diamond-cubic Ge [Fd-3m], P on Ge's site, at the measured lattice, charge +1, Td symmetry by r2SCAN => average P–Ge bond length (4 bonds of the defect P, 64-site supercell, single k-point) 2.421 angstrom, total magnetic moment (spin contribution) 0 μ_B